DFT results

Formula & Space group & System & Method & Remark & Result \\
\hline
β-Si3N4(10-10) with 4.5 NH2 and 4.5 NH per nm² & - & band of the bend of NH bonded to two Si (mixed with the antisymmetric Si-N stretch of NH bonded to two Si; 6 modes per cell), 1.3 nm² cell & HSE06-D3(BJ) & not checked against measurements & integrated IR absorption intensity per cell, polarised along the surface normal 3.2 km/mol \\
second transition state in the aqueous cleavage of the Si-H bond of Si(OSiH3)(SiH3)(OH)-H (a cluster model of silicon with oxygen) by HF & - & 3 further explicit waters, etchant at 1 mol/L, associative path; at this point: Si-H breaks and 3 H transfers & B3LYP-D4/C-PCM & - & Si–H distance to the leaving group 1.684 angstrom; imaginary frequency magnitude 851 cm^-1 \\
interstitial H in amorphous InGaZnO4 & - & charge -1, with H bonded to Zn at 1.59 Å, In at 1.93 Å, and 2.67 Å from the nearest O & DFT-r2SCAN & a learned potential made the glass; this method's wavenumbers just missed their lab check & highest harmonic vibrational frequency of H 1754 cm^-1; Bader atomic charge of H -0.45 e \\
aqueous deprotonation with ligand loss [Cu(H₂PO₄)(H₂O)₅]⁺ → [Cu(HPO₄)(H₂O)₄] + H₂O + H⁺ & - & ligand, in any protonation state: phosphate & r2SCAN-D4/SMD//B3LYP-D4 with no outer waters and a literature proton hydration energy & the same calculation in ωB97M-V/SMD missed its lab check; the method's mean absolute error on like measurements is 4.0 log units & acidity constant pK_a at 25 °C 1.7 \\
splitting of adsorbed C2 into 2 adsorbed carbon atoms on the (111) face of NiSi terminated by nickel and silicon & - & - & harmonic transition-state theory on optB88-vdW//rev-vdW-DF2 & the same calculation in rev-vdW-DF2 missed its lab check on barriers; the surface itself rearranges & lg(k_rev/s⁻¹) at 300 °C, site-normalised, unit coverages -0.3 \\
amorphous WO3 with 4.1 OH per nm² (a model of tungsten's native oxide) & - & reaction [C4H12NSi]H* + MoO2Cl2 → [C4H12NSi]MoO2Cl* + HCl at a full inhibitor layer of bis(dimethylamino)dimethylsilane (bound by SiMe2(NMe2)2 + 2 H* → SiC4H13N* + C2H7N; 2.0 per nm²), 1.46 nm² cell & r2SCAN+rVV10 & not checked against measurements; a product has no bond to the surface, and might desorb; one patch of a glass that a learned potential made; other bonds change too; the reference layer relaxed to a lower form & reaction energy before product desorption, relative to the separated reactants -0.49 eV; reaction energy to the fully separated products, referenced to the separated reactants -0.07 eV \\
Σ75 (7-51)[11-2] symmetric tilt grain boundary in fcc Cu & - & - & RPBE & the same calculation in r2SCAN missed its lab check & specific grain boundary energy 0.577 J/m2 \\
bare W(110) & - & ordered monolayer of the phosphonic acid C12H24F3O3P (R-PO(OH)2 → RPO3H* + ½ H2, R = 12,12,12-trifluorododecyl), 4.72 molecules per nm², 1 per cell & r2SCAN+rVV10 on rev-vdW-DF2 geometries & not checked against measurements & grafting energy per molecule from the vapour onto the ungrafted surface (favourable when negative) -4.10 eV; WF of the uncoated surface 5.02 eV \\
rock salt GaN with B on 2.08% of the cation sites & - & stress-free, one quasi-random Ga47BN48 cell & DFT-r2SCAN & the same calculation in HSE06 missed its lab check & calculated Eg (counting any defect levels) 1.27 eV \\
the gas-phase reaction P(NHtBu)3 → P(NH2)(NHtBu)2 + Me2C=CH2 & - & - & ωB97M-V//PBE0-D3(BJ) & not checked against measurements & enthalpy of activation at 298 K (one step) 283.6 kJ mol⁻¹; one-step Gibbs energy of the transition state relative to the reactants at 298 K and 1 bar 282 kJ mol⁻¹; one-step Gibbs energy of the transition state relative to the reactants at 500 K and 1 bar 281 kJ mol⁻¹; one-step Gibbs energy of the transition state relative to the reactants at 700 K and 1 bar 280 kJ mol⁻¹ \\
Si(100)-(2×1):H,OH (one OH and one H per dimer, every OH on the same side of the row) after substituting Cl for 2.5 OH per nm² & - & surface area of 1.18 nm² per cell & r2SCAN+rVV10 & - & pre-modification mean Bader charge of surface Si that becomes bonded to 1 added Cl 0.81 e; post-modification mean Bader charge of surface Si bound to 1 added Cl 0.64 e; average initial length of the Si–Si back bonds left unbroken by the modification, for surface Si atoms that bond to 1 added Cl 2.379 angstrom; ⟨d(Si–Si)⟩ of the intact back bonds after modification for surface Si bonded to 1 of the added Cl atoms 2.375 angstrom \\
polar orthorhombic (Pca21) Hf0.5Zr0.5O2 with Sc on 6.25% of the cation sites and compensating vacancies on 1.56% of the O sites & - & (001) film at +2% biaxial strain, one quasi-random Hf15Zr15Sc2O63 cell, uniform polarization reversal through the tetragonal structure & HSE06 on r2SCAN+rVV10 geometries & the tetragonal structure is distorted & calculated Eg (at the transition state) 5.70 eV \\
gas-phase ion-pair formation e⁻ + ReO(OMe) → Re(OMe)⁺ + O⁻ + e⁻ & - & - & PBE0-D3(BJ)//ωB97X-D3(BJ) & not checked against measurements & thermochemical threshold at 0 K 12.68 eV \\
Ta at the (20-21)[1-210] symmetric tilt grain boundary in hcp Ru & - & most stable site, one solute atom per 0.72 nm² & DFT-r2SCAN & - & closest Ta-Ru separation at the solute atom 2.69 angstrom; Bader charge of solute Ta 1.41 e; atomic volume of the Ta solute (Voronoi) 15.1 Å^3 \\
anatase titanium(IV) oxide & I4₁/amd & point defect F_{O}, defect charge of +1 & DFT-r2SCAN & such values missed their lab check & initial-state O 1s BE shift vs. the perfect crystal (avg. of 2 atoms, 3.8 Å from defect center) 0.32 eV; O 1s initial-state CLS (binding-energy scale, perfect-crystal reference) of one atom at a distance of 4.1 Å from the defect centre 0.30 eV \\
La on the Hf sublattice paired with a missing O atom at the 180° ferroelectric domain wall on (100) in polar orthorhombic (Pca2₁) HfO₂ & - & no sign change of the tetragonal X2⁻ mode, polar layers in register, net charge +1, defect at fractional positions (0.5, 0, 0.5) and (0.25, -0.25, 0.25) of the nonpolar parent, O site with CN = 3, wall area 51 Å² per defect, wall migration by the shift-inside path (O stays in its cation tetrahedron) & r2SCAN on r2SCAN+rVV10 geometries & not checked against measurements; the defect changes its form as the wall passes; a layer can be half reversed, so the wall's places are only nominal; the wall slides freely from some places; the fixed cell favours places midway through a step; depends on the cell's width; uncorrected for its images' field, which can attract the wall & Ea for the wall step through the defect, easier direction 0.219 eV; activation energy for the domain wall to step through the defect (harder direction) 0.511 eV; maximum cumulative energy rise as the domain wall passes the defect, easier direction 0.681 eV; overall energy barrier for the domain wall to pass the defect, harder direction 1.517 eV \\